Simulation summary

Ag₈AuZn₂ (No. 12)
functional: DFT (r2SCAN)
Ag–Ag nearest-neighbor distance: 2.83 angstrom
minimum silver–zinc bond distance d_min: 2.84 angstrom
minimum gold–zinc bond distance d_min: 2.85 angstrom

Nb₄SnB₃ (No. 194)
functional: DFT (r2SCAN)
remark: metallic, and in good metals electrons carry most of the heat
B/G: 1.59
longitudinal speed of sound: 6.85 km s⁻¹
shear wave velocity: 4.01 km s⁻¹
Debye velocity: 4.44 km s⁻¹
Debye temperature TD: 545 K
minimum lattice contribution to the thermal conductivity: 1.4 W/mK

ordered Hf₀.₅Ti₁.₅Cu (No. 99)
functional: DFT (r2SCAN)
elastic stiffness C11: 211 GPa
elastic stiffness C12: 77.6 GPa
elastic stiffness C13: 108 GPa
elastic stiffness C33: 173 GPa
elastic stiffness C44: 80.5 GPa
elastic stiffness C66: 50.2 GPa

KLiLaTe₄ (No. 129)
functional: r2SCAN+rVV10
principal EFG component Vzz at the K site: 0.95 ×10²¹ V/m²
(Vxx − Vyy)/Vzz at the K site: 0.00
K NQCC (absolute value): 1.38 MHz
max. NQR freq. (K): 0.691 MHz
principal EFG component Vzz at the Li site: -0.01 ×10²¹ V/m²
principal EFG component Vzz at the La site: 0.91 ×10²¹ V/m²